Simulation summary

With r2SCAN with HSE06 band edges, we obtain for interstitial B in alpha-Ga2O3 in R-3c (remark: a lower state may be missing; the host's gap may be too narrow) a transition level ε(3+/+) measured from the VBM of 4.36 eV and a transition level ε(3+/+) measured down from the CBM of 0.27 eV.
Calculations on the gas-phase dissociation Cu(PF3) → Cu + PF3 with B2GP-PLYP-D3(BJ)//ωB97X-D3(BJ) (remark: not checked against measurements) yield a bond dissociation energy D_0 of 0.34 eV.
With ωB97X-D3(BJ), we obtain for the reactant complex of the gas-phase ligand exchange InF3 + Si2H6 → InHF2 + SiH3SiH2F (singlet) a relative entropy at 298 K and 1 bar (vs. separated reactants) of -133.9 J/(mol K), an internuclear distance R(In–Si) of the additional bond between the two reactant fragments of 3.10 Å, an order of the additional indium-silicon bond between the two reacting species from Mayer analysis of 0.15 and a Hirshfeld partial charge summed over the first reactant's atoms of -0.17 e.
With r2SCAN+rVV10, we obtain for a C atom (bonded to 3 H and C; 2.8 Å above the adsorbate-free surface's top heavy atom; one of 2 alike) of intact adsorbed tBuCOOH on bare, unpassivated (100) TiN (coverage 0.86 per nm²) (remark: at best metastable, as a reacted form is lower) a minimum C–H bond length of 1.09 Å, a max. C-H bond distance of 1.10 Å and a bonded C–C distance of 1.53 Å.
Calculations on lithium ad-atom on a single freestanding sheet of 2H-phase WSe2 with r2SCAN+rVV10 yield a preferred charge state when the Fermi level lies at the middle of the band gap of 1 e.
With PBE0-D3(BJ), we obtain for the gas-phase reaction WCl6 → WCl5 + Cl (remark: spin-orbit coupling is treated only roughly) a bond strength as the dissociation enthalpy at T = 298 K of 213.6 kJ mol⁻¹ and an entropy of reaction, ΔS_rxn (T = 298 K, P = 1 bar) of 158 J/(mol K).
With r2SCAN on r2SCAN+rVV10 geometries, we obtain for a Ru atom (bonded to 6 C, and to 3 Ir of the surface) of intact adsorbed RuCp2 on pristine Ir(111) (coverage 0.98 per nm²) (remark: partly dissociated, with a bond stretched by over 18%; at best metastable, as a reacted form is lower) a Bader atomic charge q(Ru) in the electronic ground state of 0.57 e, a QTAIM charge of Ru in the presence of the core hole, including the hole's charge of 0.19 e and a gain in QTAIM electron population of the adsorbate due to the core hole (exaggerates the charge transfer) of 1.09.
Calculations on the monoclinic ZrO2 (P21/c) (110) surface (with water at a chemical potential of -1.0 eV from a free molecule's energy at 0 K, lowest termination found) with r2SCAN+rVV10 (remark: this method missed its lab check) yield a surface energy of 0.98 J/m².
Calculations on an O atom (bonded to 1 H at 0.98 Å and 2 Al at 1.77 to 1.92 Å; bonded to the added H; 2.6 Å into the amorphous Al2O3 from the interface) at interstitial H (charge +1; 1.6 Å into the amorphous Al2O3 from the interface) in a stack of amorphous ZrO2 on an amorphous Al2O3 substrate with HSE06 ΔSCF (remark: atoms' shifts narrowly missed their lab check; one small model of the interface; includes this model's interface dipole) yield a ΔE_B(O 1s) referenced to the average line position inside the a-ZrO2 layer without the defect of 2.79 eV.
With r2SCAN-D4/SMD//B3LYP-D4 with no outer waters, we obtain for the aqueous conversion of [Hf(CH4N2O)(OH)4(H2O)] (octahedral, singlet, ligand bound by 1 carbonyl O) to [Hf(CH4N2O)(OH)4] (trigonal bipyramidal, singlet, ligand bound by 1 carbonyl O) (balanced by liquid water; ligand, in any protonation state: urea) (remark: not checked against measurements) a standard free energy change ΔG° at 25 °C of 10.8 kJ mol⁻¹.
Calculations on Ru(EtCp)2 adsorbed on bare Ru(0001) (coverage 0.99 per nm², intact) with rev-vdW-DF2 (remark: at best metastable, as a reacted form is lower in r2SCAN+rVV10) yield a shortest adsorbate–surface C–Ru distance of 2.35 Å.
Calculations on an N atom (bonded to 6 Ti at 1.97 to 2.46 Å; 2.1 Å from the defect's centre; 4.0 Å into the electrode from the electrode's outer plane) at interstitial O (3.2 Å into the electrode from the electrode's outer plane) in a stack of amorphous HfO2 film with TiN(001) top and bottom electrodes with LAK ΔSCF on r2SCAN geometries (remark: atoms' shifts narrowly missed their lab check; one small model of the interface; the stack has a lower, rebuilt form) yield a N 1s chemical shift relative to the same atom in the absence of the defect of -0.83 eV.
With r2SCAN+rVV10, we obtain for an interstitial Se atom located within the sheet of suspended single-layer Janus 2H-MoSSe a preferred charge state when the Fermi level lies at the middle of the band gap of 0.00 e.
With r2SCAN+rVV10, we obtain for SiCl4 adsorbed on Si(110)-(1×1)-H with monolayer H termination of the top Si atoms (coverage 0.80 per nm², intact) (remark: not checked against measurements) an adsorption energy (negative if bound) of -0.30 eV.
Calculations on the gas-phase dissociation AlMe(NMe2) → AlMe + NMe2 with B2GP-PLYP-D3(BJ)//ωB97X-D3(BJ) (remark: not checked against measurements) yield a bond dissociation energy D_0 of 2.44 eV.
Calculations on the gas-phase reaction Hf(iBu)(OMe)3 → Hf(OMe)3 + iBu with ωB97M-V//PBE0-D3(BJ) (remark: not checked against measurements) yield a bond strength as the dissociation enthalpy at T = 298 K of 310.3 kJ mol⁻¹, a Gibbs energy change on reaction at 298 K and 1 bar of 243 kJ mol⁻¹, a Gibbs energy change on reaction at 500 K and 1 bar of 194 kJ mol⁻¹ and a Gibbs energy change on reaction at 700 K and 1 bar of 146 kJ mol⁻¹.